First-principles data

We ran RPBE//rev-vdW-DF2 on the reaction of adsorbed Ru(CH$_2$CHCHCH$_2$) with adsorbed O to give adsorbed Ru and adsorbed CH$_2$CHCHCH$_2$O on the (0001) surface of ruthenium and found that its E$_{act}$ vs. separately adsorbed reactants is 2.28 eV.
We ran rev-vdW-DF2 on the reaction CH$_2$CCHC(CH$_2$)O* + O* → CH$_2$C(O)CHCCH* + OH* on the Mo(110) surface (remark: this method missed its lab check; a lower minimum lies just before the saddle) and found that its E$_{act}$ vs. separately adsorbed reactants is 1.19 eV.